DFT results

formula	symmetry	case	theory	remark	result
Heusler MnNi2Ge (110)	-	4.0 Å film	LDA	-	magnetic moment 1.19 μ_B/atom
B31 rhodium germanide	-	-	GGA-PBE	-	average DOS within approximately ±0.2 eV of the Fermi level 0.491 states/eV per atom
WHfS4	P-6m2	P substituting for S (next to 3 Hf), 6.25% P	PBE+D3(BJ)	doubtful	average DOS within approximately ±0.4 eV of the Fermi level 0.218 states/eV per atom
Hf2ZrS2Se4	#8	two-dimensional structure, 1 layer	r2SCAN+D3(BJ)	-	ΔE_f -1.59 eV per atom
Si2CGe (11-20)	#156	5.1 Å film	PET-OMAD-S (machine-learned potential)	-	surface energy γ 0.74 J/m²
magnesium titanate	-	neutral titanium on the magnesium site in a sheet, 30-atom cell	r2SCAN+D3(BJ)-ATM	doubtful	vacuum work function 2.29 eV
1T-hafnium diselenide	#164	two-dimensional structure, 2 layers	HSE06@PBE	-	EA 4.70 eV
CeLaTe6	#38	two-dimensional structure, 2 layers	PBE+D3(BJ)	doubtful	average DOS within approximately ±0.2 eV of the Fermi level 0.693 states/eV per atom; spin polarisation near the Fermi level 54.70 %